Calculated properties

Calculations on the PtSSe-on-PtS2 bilayer with the PtSSe layer ordered Se-Pt-S upward, in the intermediate stacking midway between AbC AbC and AbC BcA (anion positions in capital letters, lowest plane first, strained to remove the lattice mismatch) with rev-vdW-DF2 (remark: not checked against measurements; sensitive to the choice of valence shells) yield an energy relative to AbC AbC stacking of 40.49 meV per unit cell and an interlayer spacing between the facing atomic planes of 3.059 Å.

Calculations on Zn0.67Mg0.33O in the flat-layer P6_3/mmc-type hexagonal structure (planarity imposed), cation sites 4.17% occupied by Sc and 2.08% vacant for charge neutrality (zero stress, one Zn29Mg16Sc2O48 special quasirandom structure (SQS)) with HSE06 on r2SCAN+rVV10 geometries (remark: not checked against measurements) yield an energy relative to the wurtzite phase of 32.6 meV per formula unit.

Calculations on a substitutional Hf impurity at the Al site (HfAl) in theta-aluminum oxide (6-fold O-coordinated Al site, mean distance 1.93 Å, total magnetic moment 1 μB for q = 0 and 0 μB for q = -1) with HSE06 (remark: such barriers missed their lab check, and real ones can be far lower) yield a classical capture barrier from the configuration-coordinate curves (electron capture at charge 0) of 0.13 eV and a Marcus capture barrier (electron capture at charge 0) of 0.12 eV.

Calculations on the C–vacancy complex (CO–VO) in quartz-type germania (in the most stable geometry along its diffusion pathway) with PBEsol (remark: a rival form or path lies close; the supercell may bias an open shell's anisotropy; not checked against measurements) yield a lowest principal value of the elastic dipole (positive if it expands the crystal) (charge 0) of -4.4 eV, a middle principal value of the elastic dipole (positive if it expands the crystal) (charge 0) of -0.5 eV and a highest principal value of the elastic dipole (positive if it expands the crystal) (charge 0) of 2.8 eV.

With PBEsol on HSE06 geometries, we obtain for an N vacancy (charge 0; spin moment 1 μB; 1.6 Å into the amorphous Si4O5N2 from the interface; nearest its centre are Si at 1.4 Å, Si at 1.6 Å and O at 2.2 Å) in a stack of Si4O5N2 on Si(001) (remark: atoms' shifts narrowly missed their lab check; one small model of the interface; the carrier is trapped on other atoms nearby) an initial-state N 1s binding-energy shift caused by the defect (one atom 2.9 Å from the defect's centre, the 3rd highest in value of 3 sorts there) of 0.01 eV, an initial-state N 1s binding-energy shift caused by the defect (one atom 2.9 Å from the defect's centre, the 2nd highest in value of 3 sorts there) of 0.20 eV, an initial-state N 1s binding-energy shift caused by the defect (one atom 2.9 Å from the defect's centre, the highest in value of 3 sorts there) of 0.40 eV, an initial-state Si 2p binding-energy shift caused by the defect (one atom 3.0 Å from the defect's centre, the lower in value of 2 sorts there) of -0.05 eV, an initial-state Si 2p binding-energy shift caused by the defect (one atom 3.0 Å from the defect's centre, the higher in value of 2 sorts there) of 0.06 eV and an initial-state N 1s binding-energy shift caused by the defect (one atom 3.0 Å from the defect's centre) of 0.18 eV.

Calculations on gaseous BH2(OMe) (name: methoxyborane) with binary-encounter-Bethe (BEB) theory on G0W0 levels//ωB97X-D3(BJ) (remark: not checked against measurements) yield an electron energy at the peak of the ionization cross section of 80 eV.

With TASK on r2SCAN geometries, we obtain for tungsten-doped Zn2SnO4 (P4122) with W substituting on 3.12% of Zn sites (7.7×10²⁰ cm⁻³) (periodically repeated neutral dopants, site with 6 O neighbors and point symmetry 2, r2SCAN lattice constants of the pristine host, no SOC) (remark: the same calculation in HSE06 missed its lab check) a theoretical change in the band gap on doping (between the host-like band edges) of -0.012 eV.

With r2SCAN, we obtain for diffusion of the pair of substitutional Ti and a vacancy on Ni sites along the Σ7 (321)[-111] symmetric tilt grain boundary in CsCl-type NiAl (remark: not checked against measurements) a migration barrier (along [-111]) of 2.59 eV, a migration barrier (along [1-45]) of 2.99 eV, a migration barrier in the easiest direction minus the bulk's of -0.28 eV and a migration barrier in the easiest direction minus the bulk's, plus the segregation energy of -1.49 eV.

With HSE06 ΔSCF on r2SCAN+rVV10 geometries, we obtain for an I atom (in I3Ti; bonded to Ti; accepting an H bond from O; one of 3 alike) of the adsorbed product of the step O-H* + TiI4 → O-TiI3* + HI on hydroxylated anatase TiO2(001) at a terminal OH coverage of 4.7 nm⁻² (surface coverage 0.78 nm⁻²) (remark: not checked against measurements; the real surface's full reconstruction is left out; the product may have lower forms) a core-level I 3d5/2 binding-energy shift (relative to I bonded to Ti in gaseous titanium tetraiodide) of -1.77 eV.

With rev-vdW-DF2, we obtain for interstitial hydrogen just below the molybdenum (100) surface (least tightly bound of 12 adsorbed H per cell (15.1 per nm²), incorporated at its most favorable site up to 2.15 Å into the slab, with the others kept on the surface) a vibrational frequency of H in the fixed host (lowest of three modes) of 1156 cm⁻¹, a vibrational frequency of H in the fixed host (middle of three modes) of 1418 cm⁻¹ and a vibrational frequency of H in the fixed host (highest of three modes) of 1536 cm⁻¹.

Calculations on an additional tin atom in the amorphous Si2N2O matrix (Fermi level at the middle of the band gap) with DD-PBE0 on r2SCAN geometries (remark: not checked against measurements; a learned potential made the glass; no lower charge was tried; the guest binds to a flaw of the glass in some cells) yield a most stable charge state of 0.00 e.

Calculations on an O vacancy with one H 3.3 Å away (charge 0; as H on metal; the missing O was bonded to 1 In and 2 Zn; the metals nearest to the vacant site are In at 2.0 Å, In at 2.0 Å, In at 2.6 Å, In at 2.7 Å and In at 3.8 Å) in amorphous In-Zn oxide (In:Zn = 2:1) with LAK on r2SCAN geometries (remark: not checked against measurements; a learned potential made the glass; it may ionize in a larger cell; this form is never the stable one in HSE06) yield a standard deviation of the whole ESR pattern from In, Ga and H hyperfine splittings of 225.5 mT, a standard deviation of the whole ESR pattern from In, Ga and H hyperfine splittings (without the nucleus that adds most) of 135.9 mT and a participation ratio of the spin (as a share of a cell of about 170 atoms) of 0.064.

With HSE06, we obtain for Nb on Zr's site next to interstitial H in monoclinic ZrO2 (P21/c) (charge -1, spin 1/2, about C1 symmetry, nucleus: H with 1 Nb at 1.77 Å and 1 Zr at 2.25 Å, part of the defect, 1.77 Å from the atom with the most spin) an isotropic ¹H hyperfine coupling a of -41.1 MHz, an axial ¹H hyperfine coupling b (A∥ = a + 2b) of 8.94 MHz, a net spin on the atom (in its Voronoi cell) of -0.004 electrons and a net s spin on the atom (in its PAW sphere) of -0.011 electrons.

With r2SCAN+rVV10, we obtain for the etch step (*N)2(*NH)Si(NH2) + HI(g) → (*N)2(*NH)SiI + NH3(g) (HI replacing NH2) on Si3N4(0001) (β phase) covered by NH2 at 6.0 per nm² and NH at 6.0 per nm² (lateral cell area of 1.50 nm²) (remark: a proton is already shared or passed in the adsorbed state) a zero-point correction to the adsorption energy before reaction of 0.19 eV.

With r2SCAN, we obtain for In on Cu's site in amorphous Cu50Zr50 (mean over sites) (remark: not checked against measurements; a learned potential made the glass; only 1 site gave a value; sites were chosen for an easy hop of the host's atom) a binding energy to a neighbouring Cu vacancy (positive if they attract) of 0.54 eV.

Calculations on Pt on Si's site next to S on Si's site in diamond cubic Si (Fd-3m) (net spin 1 μB at charge +1 and 2 μB at charge 0) with HISS (remark: the spin is unsure; this method missed its lab check) yield a transition level above valence band (+1/0) of 0.85 eV and a transition level below conduction band (+1/0) of 0.57 eV.

Calculations on N replacing O near the interface of an amorphous Al2O3 layer on amorphous InGa3Zn2O8 (interface 1, depth 0.7 Å into a-Al2O3, 3 aluminum neighbors) with TASK (remark: one site in one model; one charge is only metastable; the glass itself may hold the carrier; includes a wider rearrangement of the stack; not converged with the cell's size; the same calculation in HSE06 missed its lab check) yield a transition level above valence band of amorphous InGa3Zn2O8 (+2/+1) of -0.01 eV.

With HSE06+rVV10 on r2SCAN+rVV10 geometries, we obtain for Zr adatom on free-standing 1L 1H-MoSe2 with a MoSe6 nanopore (one Mo and all six Se bonded to it absent) (remark: not checked against measurements; the empty opening is metastable; leaving the opening costs more) a barrier to pass through the sheet from its deepest site of 0.85 eV.

With binary-encounter-Bethe (BEB) theory on G0W0 levels//ωB97X-D3(BJ), we obtain for gaseous GaEt2Cl (name: chlorodiethylgallium) (remark: not checked against measurements) an electron energy at the peak of the ionization cross section of 72 eV.

With r2SCAN+rVV10, we obtain for an SnS-type monolayer of SnSiSeTe (Si and Se above, Sn and Te below) (lowest form kept from a search in a 2×2 cell, on the polar form's lattice, space group P1) (remark: not checked against measurements; only roughly relaxed, and may have returned to the polar or another known form) a magnitude of the electrostatic potential step across it of 0.67 V and a thickness between its outer atomic planes of 3.73 Å.

Calculations on the reaction YCl3(CH3CN)2* + 3 H* (on O) → Y vacancy holding 3 H + YCl3(CH3CN)2(g) at a top Y atom (originally bonded to 5 O) on bare bixbyite Y2O3(111) (1.94 nm² cell) with HSE06-D3(BJ)//r2SCAN+rVV10 (remark: not checked against measurements; a state may be metastable) yield a desorption energy of the etch product of 6.14 eV.

With RPBE//rev-vdW-DF2, we obtain for the reaction Ir(EtCp)* → Ir* + (EtCp)* on Ir(100) (remark: DFT didn't follow the whole path) an activation barrier from the adsorbed reactant of 1.88 eV.

With r2SCAN, we obtain for an O atom (bonded to 2 In and 2 Zn; 2.94 Å from the defect) at an O vacancy (charge 0; the missing O was bonded to 3 In; nearest metals In at 1.5 Å, In at 1.9 Å, In at 2.7 Å, In at 2.8 Å and Zn at 2.9 Å) in a-InZnO (In:Zn = 5:1) (remark: such values missed their lab check; a learned potential made the glass) a quadrupole coupling C_Q of ¹⁷O of -1.88 MHz and a field-gradient asymmetry η of 0.34.

Calculations on a C atom (bonded to 3 H and S) of intact adsorbed MeSH on clean Ge(100)-p(2×2) with buckled dimers (surface coverage 0.78 nm⁻²) with r2SCAN on r2SCAN+rVV10 geometries yield a Bader charge of C (ground state) of -0.16 e.

Calculations on an O vacancy with added F near the interface of HfO2 on GaN(0001) (0.8 Å into the amorphous HfO2 from interface 1, the Ga face, (0001), of GaN against HfO2) with HSE06 (remark: one site in one model; includes a wider rearrangement of the stack; not checked against measurements) yield a binding energy (positive if bound) relative to a free F atom (charge +1 before and after) of 6.45 eV and a binding energy (positive if bound) relative to a free F atom (Fermi level at the CBM of GaN) of 5.25 eV.

Calculations on H interstitial in an amorphous In-Zn mixed oxide (In:Zn = 1:5 by moles of metal) with HSE06 (remark: a learned potential made the glass; not checked against measurements) yield a standard deviation over sites of the lowest single-hop barrier (charge +1, the proton moves to another O) of 0.24 eV.

With DD-PBE0 on HSE06 geometries, we obtain for the C–Li complex (C(O)–Li(i)) in monoclinic gallium(III) oxide (charge 0, spin 1/2, on the O site with 4 Ga at a mean 2.01 Å, about C1 symmetry, nucleus: Ga with 5 O at 1.89 to 2.14 Å, 1 C at 2.00 Å and 1 Li at 2.27 Å, 2.0 Å from the atom with the most spin) (remark: this charge is never the stable one) a quadrupole coupling eQVzz/h of ⁶⁹Ga of -52.5 MHz and a net spin on the atom (in its Voronoi cell) of -0.002 electrons.

With DD-PBE0 on HSE06 geometries, we obtain for the Si–Y complex (SiHf–YHf) in monoclinic hafnia (defect charge 0, electron spin 1/2, point symmetry ~C1) (remark: a lower, rearranged state exists) a net spin on all the Hf atoms of -0.02 electrons, a net spin on all the O atoms of 1.02 electrons, a net spin on all the Si atoms of 0.00 electrons and a net spin on all the Y atoms of 0.00 electrons.

With r2SCAN+rVV10, we obtain for the reaction P2(g) → P2* (adsorption of a growth species) on clean GaP(110) (1.25 nm² cell) (remark: its k-points omit Γ, so the gap may be too wide) a highest occupied level of the slab (before adsorption, relative to vacuum) of -5.79 eV, a lowest unoccupied level of the slab (before adsorption, relative to vacuum) of -3.92 eV, a highest occupied level of the slab (with the molecule adsorbed, relative to vacuum) of -5.91 eV and a lowest unoccupied level of the slab (with the molecule adsorbed, relative to vacuum) of -4.31 eV.

Calculations on the step running along the [011] direction on the (100) facet of nickel (No. 225) (no reconstruction, monolayer-high, from the (11 -1 1) vicinal surface with 13.5 Å wide terraces) with r2SCAN+rVV10 on rescaled PBEsol geometries (remark: this method missed its lab check) yield a step formation energy per period of 180 meV and a step formation energy per length of 73.2 meV/Å.

With PBEsol on HSE06 geometries, we obtain for a complex of a substitutional F impurity at the C site and a substitutional vanadium impurity at the Si site in 4H-silicon carbide (4H polytype, charge +1, spin 3/2, on the hexagonal site of C and the quasi-cubic site of Si, about C1 symmetry, nucleus: Si with 4 C at 1.85 to 1.89 Å, 3.08 Å from the atom with the most spin) (remark: this charge is never the stable one; a state with opposed spins is lower; the ground state is unsure) a net spin on the atom (in its Voronoi cell) of 0.025 electrons.

Calculations on a C atom (bonded to 1 C at 1.66 Å and 3 Si at 1.91 to 1.94 Å; bonded to the added C; 6.4 Å into the 4H-SiC from the interface at the Si face (0001) of 4H-SiC) at C on Si's site (charge 0; 5.8 Å into the 4H-SiC from the interface at the Si face (0001) of 4H-SiC) in a stack of 4H-SiC/SiO2 heterostructure formed on the polar faces with r2SCAN ΔSCF on HSE06 geometries (remark: atoms' shifts narrowly missed their lab check; one small model of the interface) yield a core-level C 1s binding-energy shift (relative to the same atom without the defect) of 0.65 eV.